Eu2CN2Cl2 (C2/m, no. 12) was studied in r2SCAN, where its magnetic moment per atom equals 2.0 μB per atom.
Within HSE06, the (100) surface plane of CoAgCu (C2/m, no. 12) (11.9 Å film) is found to have an electron work function of 4.0 eV.
The (010) surface plane of CsRbPb2Bi2 (Imm2, no. 44) (14.0 Å film) was studied in HSE06, where its mean distance to the closest neighbouring atom equals 3.391 Å, its z_max − z_min of the slab's atomic positions equals 13.76 Å and its smallest interatomic separation equals 3.029 Å.
The (110) surface plane of NbPd2 (I4/mmm, no. 139) (7.1 Å film) was studied in optB88-vdW (remark: doubtful: it includes the strain energy of another functional's geometry), where its E_surf equals 1.9 J/m².